{"formula": "trisilylamine adsorbed on fluorinated β-Ga2O3(010), with 2.9 terminal F and 8.7 bridging F per nm²", "case": "coverage 0.73 per nm², reacted: split into Si3NH8F (with F from the surface, on Ga) and H (on Ga), 1 Si-H bond opened", "xc": "rev-vdW-DF2//r2SCAN+rVV10", "remark": "not checked against measurements; the surface is metastable, as it has a lower form; other products may be lower", "reactive adsorption energy from the gas (negative if exothermic) [eV]": -1.65}
{"formula": "α-alumina", "sg": "R-3c", "case": "As at the Al position, charge +1, spin 1/2, about C3 symmetry, nucleus: Al with 6 O at 1.85 to 1.97 Å, 3.54 Å from the atom with the most spin, mean of 3 alike", "xc": "DD-PBE0 on HSE06 geometries", "remark": "this charge is never the stable one; the sign means little, as η is near 1", "quadrupole coupling eQVzz/h of ²⁷Al [MHz]": 2.03}
{"formula": "reaction Ni(iPr-amd)2* → Ni(CH3CH(CH3)NC(CH3)NC(CH3)CH3)(iPr-amd)* + H* on Al/Ni-terminated NiAl(110) precovered with 0.6 iPr-amd per nm²", "case": "1.64 nm² cell, iPr-amd: N,N'-diisopropylacetamidinate", "xc": "RPBE//rev-vdW-DF2", "remark": "the reactant is unbound in this method, so this means little", "activation barrier from the adsorbed reactant [eV]": 1.75}
{"formula": "t-HfO2 (110) slab in vacuum (P42/nmc, 4 cation layers)", "case": "planes indexed using lattice constants 3.6, 3.6, 5.2 Å, after adsorption of 2 H2O on each face of the 26 Å² cell", "xc": "r2SCAN+rVV10", "remark": "not checked against measurements; sensitive to the arrangement of H; the k-mesh can miss a band edge", "ionisation energy (mean of both faces) [eV]": 5.87, "electron affinity (mean of both faces) [eV]": 0.70, "computed band gap (counting any surface states) [eV]": 5.17}
{"formula": "gas-phase dissociation MoOCl(NMe2) → MoO(NMe2) + Cl", "xc": "CCSD(T)//ωB97X-D3(BJ)", "remark": "not checked against measurements; some of this molecule's thresholds have a large triples correction; a ground state's spin is unsure", "bond dissociation energy at 0 K [eV]": 4.42}
{"formula": "O vacancy with added 2 H near the interface of amorphous Al2O3 on β-Ga2O3(-201)", "case": "distance from interface 1 into the amorphous Al2O3: 1.1 Å", "xc": "HISS", "remark": "one site in one model; a lower structure may be missing; the passivant doesn't stay bonded at the defect; a nearby site is lower; a lower state of another sort isn't counted; includes a wider rearrangement of the stack; its depth differs with its charge; not checked against measurements", "binding energy (positive if bound) relative to 2 free H atoms (Fermi level at the VBM of β-Ga2O3) [eV]": 10.40}
{"formula": "a-SiO2 after densification", "case": "reaction Si-O + HF → Si-F + H-O of one molecule with one Si-O bond, initial structure without the molecule, one site selected for a low TS, d(Si–O) = 1.65 Å, ∠Si–O–Si = 124°, neighbors: 4 O (attacked Si), 2 Si (leaving O)", "xc": "r2SCAN+rVV10", "remark": "the glass is a bond-switching model", "Bader charge of the attacked Si [e]": 3.25, "Bader charge of the leaving O [e]": -1.63}
{"formula": "4H-silicon carbide", "case": "H interstitial complexed with a missing Si atom, 4H polytype, charge 0, spin 3/2, on the hexagonal site of Si, about C3v symmetry, nucleus: C with 3 Si at 1.84 to 1.85 Å, with the most spin, mean of 3 alike", "xc": "DD-PBE0 on HSE06 geometries", "remark": "a state with opposed spins is lower; not HSE06's ground state", "isotropic ¹³C hyperfine coupling a [MHz]": 30.3, "axial ¹³C hyperfine coupling b (A∥ = a + 2b) [MHz]": 21.0, "net spin on the atom (in its Voronoi cell) [electrons]": 0.717}
{"formula": "gaseous V(OiPr)", "case": "name: isopropoxovanadium", "xc": "ωB97X-D3(BJ)", "Hirshfeld charge on the V atom [e]": 0.24, "Hirshfeld charge on the isopropoxo ligand [e]": -0.24, "Hirshfeld spin population on the V atom": 3.93, "Hirshfeld spin population on the isopropoxo ligand": 0.07}
{"formula": "gas-phase protolysis Pt(MeCp)(CH3)3 + HI → Pt(MeCp)(CH3)2I + CH4", "xc": "ωB97M-V//ωB97X-D3(BJ)", "remark": "this method missed its lab check on transition metals' reaction enthalpies", "reaction enthalpy at 298 K [kJ/mol]": -117.0, "Gibbs energy of reaction at 100 °C and 1 bar [kJ/mol]": -109.2, "Gibbs energy of reaction at 200 °C and 1 bar [kJ/mol]": -107.5, "Gibbs energy of reaction at 300 °C and 1 bar [kJ/mol]": -105.6, "Gibbs energy of reaction at 400 °C and 1 bar [kJ/mol]": -103.8}
{"formula": "bare monoclinic WO3(001)", "case": "etch step CH3F(g) → CH3 (on 1 O) + F (on 1 W) (CH3F breaking its C-F bond), 1.08 nm² cell", "xc": "rev-vdW-DF2//r2SCAN+rVV10", "remark": "not checked against measurements", "activation barrier (from the adsorbed state) [eV]": 1.65, "transition-state energy (relative to the separated reactants) [eV]": 1.04, "reverse barrier [eV]": 1.71}
{"formula": "ZB gallium arsenide", "case": "Sb at the Ga position, defect charge +1, spin moment 1 μ_B, phonon-electron scattering not included", "xc": "r2SCAN + T-matrix and Boltzmann transport", "remark": "this method missed its lab check on dopants that give free carriers; the defect's scattering is probably a little low; leaves out scattering by the defect's spin or reorientation", "lattice thermal conductivity at 300 K (1e17 defects/cm³) [W/(m K)]": 42.4, "lattice thermal conductivity at 300 K (1e18 defects/cm³) [W/(m K)]": 40.7, "lattice thermal conductivity at 300 K (1e19 defects/cm³) [W/(m K)]": 33.5, "lattice thermal conductivity at 300 K (1e20 defects/cm³) [W/(m K)]": 19.7, "lattice thermal conductivity at 300 K (1e21 defects/cm³) [W/(m K)]": 7.33}
{"formula": "2H-MoS2", "sg": "P63/mmc", "case": "P on S's site next to interstitial H, 2H polytype, at the measured lattice, charge 0, atom: S with 3 Mo at 2.40 Å, 4.4 Å from the defect", "xc": "HSE06 ΔSCF on r2SCAN geometries", "remark": "such values missed their lab check, which had only other elements", "core-level S 2p binding-energy shift (relative to the perfect crystal) [eV]": -0.08}
{"formula": "gaseous SiCl2(NH3)", "case": "name: amminedichlorosilicon", "xc": "binary-encounter-Bethe (BEB) theory on Hartree-Fock orbitals with an ωB97M-V threshold", "remark": "not checked against measurements", "peak total electron-impact ionization cross section [Å²]": 12.8, "electron energy at the peak of the ionization cross section [eV]": 66}
{"formula": "gaseous RuH(OSi(OSiH3)3)(chd)(CO)2", "case": "chd: 1,3-cyclohexadiene", "xc": "ωB97X-D3(BJ)", "dipole moment [D]": 6.16}
{"formula": "(-111)-oriented monoclinic ZrO2 after surface hydroxylation (4.5 × 10¹⁴ OH/cm² in bridging sites)", "case": "surface O atom (bonded to H and Zr; accepting an H bond from N; 0.8 Å above the adsorbate-free surface's top heavy atom) beside intact adsorbed aniline, areal coverage of 0.75 per square nanometer", "xc": "PBEsol ΔSCF on r2SCAN+rVV10 geometries", "remark": "its lab check passed, but had no case like this; a bond of the surface opens", "core-level O 1s binding energy (from the vacuum level of the adsorbate-free surface, calibrated to one measured line) [eV]": 535.33, "core-level O 1s binding-energy shift (relative to the substrate's own line) [eV]": 0.50}